TPSS run on BaTeI (space group Immm) finished: calculated direct gap Eg,dir = 1.261 eV
r²SCAN run on ZnIn3AsTe4 (space group P1), on the lattice of ZnIn3AsSe4 finished: calculated direct gap Eg,dir = 1.403 eV
r²SCAN run on KRbNaBiF6 (space group F-43m) finished: calculated direct gap Eg,dir = 5.536 eV
HSE run on KBr2 (space group C2/m, #12), +3% biaxial strain parallel to (100) finished: calculated direct gap Eg,dir = 3.398 eV, strain-induced change in total energy = 2.369 meV atom⁻¹, average in-plane normal stress (+ tensile, − compressive) = 0.361 GPa
DFT-LDA run on In2SSe2 (space group R-3m, #166) finished: calculated direct gap Eg,dir = 0.506 eV
mBEEF run on Sr2TeBr2 (space group R-3m, #166), +2.25% strain applied along the [0001] axis finished: calculated direct gap Eg,dir = 4.029 eV
HSE run on CaH2CdO2Cl2 (space group P3m1, #156) finished: calculated direct gap Eg,dir = 4.796 eV
r²SCAN run on LiNbO3-type MgTiO3 (space group R3c) finished: calculated direct gap Eg,dir = 4.059 eV; vs experimental value: MgTiO3 (geikielite, R-3): band gap 3.7 eV
revPBE0 run on Cu2CdSnTe4 (space group I-42m, #121), -1.6% strain applied along the [001] axis finished: calculated direct gap Eg,dir = 1.361 eV, strain-induced change in total energy = 0.884 meV atom⁻¹, σ (uniaxial, tension positive) = -0.559 GPa
HSE run on BeCd6SeTe6 (space group R3m, #160) finished: calculated direct gap Eg,dir = 1.363 eV, hole effective mass mh* harmonically averaged over directions = 0.306 m₀
HSE run on Sc5Ga3N8 (space group Pmmm, #47), in the unit cell of Sc5In3N8 finished: calculated direct gap Eg,dir = 1.881 eV
HSE run on Al4PAs2Sb (space group P-42m, #111), in the unit cell of Ga4PAs2Sb finished: calculated direct gap Eg,dir = 1.247 eV